Calculated properties

GeH3BCl5PSi (P21/m), at 1 GPa | HSE06+D3(BJ) (remark: doubtful) | hole mass (harmonic mean over directions) 1.750 m_e
Bi1 Ca1 Sb1 Zn1 (I4/mmm) | LDA | calculated band gap 0.0 eV
Ca1 In2 Sb1 (P4/mmm) | r2SCAN | volume 27 Å³ per atom
Fe8 Ge3 Si1 Zr2 (Amm2), spins ferromagnetic | HSE06 | formation energy -0.3 eV per atom
Al1 Ba4 (I4/m) | r2SCAN+SOC | calculated band gap 0.0 eV
C1 N3 Nb3 Ti1 (P3m1) | LDA | density of states within about 0.2 eV of the Fermi level 0.440 states/eV per atom
Cl1 I5 K2 Na4 (C2/m), on the lattice of Na4Ag2I5Cl | HSE12 | calculated band gap 5.0 eV
In1 N2 Sc1 (P-3m1) | HSE06 | electron effective mass 0.21 electron masses
inverse perovskite Ti3InN | r2SCAN | volume 15 Å³ per atom
S8 Ta5 (C2/m), +0.8% biaxial strain in the (100) plane | rev-vdW-DF2 | density of states within about 0.4 eV of the Fermi level 0.373 states/eV per atom | energy relative to the unstrained cell 1.706 meV/atom | mean in-plane stress, positive in tension 1.954 GPa
cadmium metatitanate (Pnma), -1.6% uniaxial strain along [001] | PBEsol (remark: doubtful) | electron effective mass 0.83 electron masses
PtNi (P213) | EAM (force field) (remark: doubtful: the cell is unstable against strain in DFT) | longitudinal speed of sound in a polycrystal 3.811 km/s | transverse speed of sound in a polycrystal 0.886 km/s | elastic Debye temperature 128.8 K
Au5 Nb1 V4 (P4/mmm) | PET-OMat-S (machine-learned potential) | formation energy 0.0 eV per atom
La4 O8 Pt1 (Cmmm), at 6 GPa | r2SCAN+D3(BJ)-ATM | calculated band gap 2.1 eV
InAl4P4As (I-4) | HSE06 | formation energy -0.6 eV per atom
BaZrHf2O7 (C2) | HSE06 | mean distance from the Hf site to its 4 nearest neighbours 2.056 Å
sodium monouranate (Pbam), +3% shear strain between [100] and [010] | PBEsol | energy relative to the unstrained cell 1.075 meV/atom | shear stress 0.825 GPa
Bi2 Pb1 S4 (R-3m) | RPA@r2SCAN | formation energy -0.5 eV per atom
CdHg3Te4 (I-42m), +1% biaxial strain in the (100) plane | r2SCAN+rVV10 | volume 35 Å³ per atom
Ni6CuAgGa4 (I4/mmm) | PBEsol | density of states within about 0.4 eV of the Fermi level 0.506 states/eV per atom | shear modulus (Hill average) 41.87 GPa | Young's modulus (Hill average) 116.3 GPa | elastic constant C11 274.5 GPa | elastic constant C12 78.74 GPa | elastic constant C13 170.1 GPa
RbGdS2 (P63/mmc) | HLE17 | magnetic moment 1.8 μB per atom
MnCuCo4Sn2 (P4/mmm) | HISS (remark: doubtful: it relaxed to a cell whose proportions differ from the given one's by over 8%) | calculated band gap 0.0 eV
Cu1 La1 O3 (R-3c) | LAK | density of states within about 0.2 eV of the Fermi level 0.244 states/eV per atom
Bi2 Co1 La4 (P21/m) | r2SCAN | volume 32 Å³ per atom
Fe3 Mn1 Ni1 Pt1 (Pmm2) | HSE12 | magnetic moment 2.4 μB per atom
Pd1 Si3 Ta3 (C2/m), on the lattice of Zr3PdSi3 | r2SCAN | mean distance to the nearest neighbour 2.564 Å | mean distance from the Ta site to its first shell of neighbours 2.883 Å
Au1 Cu2 In2 (I4mm) | r2SCAN | formation energy 0.0 eV per atom
Ti3Nb3Pt2 (Pmm2) | r2SCAN | bulk modulus 196 GPa
Al1 In4 N3 Sb2 (Imm2) | PBEsol | volume 21 Å³ per atom
Cd1 Mg1 Se1 Te1 (R3m) | PBEsol | bulk modulus 43 GPa
C6H18Cr2N12 (R-3), at 1 GPa | r2SCAN+rVV10 | electron effective mass 3.32 electron masses
Pt1 S6 Se2 Zr3 (R-3m) | PET-OMat-S (machine-learned potential) | volume 24 Å³ per atom